compound & space group & system & method & result \\
\hline
MnO$_4$W & P2/c, no. 13 & - & r2SCAN+U & highest lattice vibrational frequency 883 1/cm; highest zone-center longitudinal optical phonon frequency 882 1/cm; average phonon frequency 375 1/cm; equivalent Debye temperature for the first phonon frequency moment 720 K; largest gap in the phonon spectrum 0 1/cm; energy of zero-point lattice vibrations 69.8 meV atom⁻¹ \\
C$_2$PtRb$_2$ & P$\bar{3}$m1, no. 164 & at 600 K & r2SCAN & κ$_{ph}$ ∥ a 0.67 W/m·K; κ$_{ph}$ ∥ b 0.67 W/m·K; phonon thermal conductivity parallel to c 7.4 W/m·K \\
CrEr$_3$S$_6$ & Pnnm, no. 58 & - & r2SCAN & average self-force constant of Er 134 N/m; average self-force constant of Cr 177 N/m; average self-force constant of S 129 N/m \\
Cu$_3$Ga$_4$NiY$_2$ & P$\bar{4}$m2, no. 115 & - & r2SCAN & critical temperature T$_c$ (Coulomb pseudopotential μ* = 0.10) 1.2 K; critical temperature T$_c$ (Coulomb pseudopotential μ* = 0.16) 0.31 K \\